DFT results

| crystal | space group | theory | density of states within about 0.4 eV of the Fermi level [states/eV per atom] |
|---|---|---|---|
| Pd6SnTe2 | P31m | GGA-PBEsol | 0.436 |